First-principles data

FeTaNb2Se10 (Pm) | r2SCAN+rVV10 | Fe local moment: 2.73 μ_B | Ta local moment: -0.23 μ_B
Dy3BiO7 (Cmcm) | DFT-r2SCAN | hole effective mass along [100]: 0.84 m0 | effective mass of holes in the b direction: 3.4 m0 | c-axis hole mass m_h,c: 4.6 m0
Sr5AgZn2 (I4/mcm) | DFT-r2SCAN | electron occupation of the 4d subshell per silver atom: 9.9 | Ag 4d-band center vs. E_F (occupied states): -4.75 eV | electron occupation of the 3d subshell per zinc atom: 10 | Zn 3d-band center vs. E_F (occupied states): -7.30 eV
ordered Ca3Sb0.5As1.5 (Cmc21) | r2SCAN+rVV10 | volume: 30.4 Å³/atom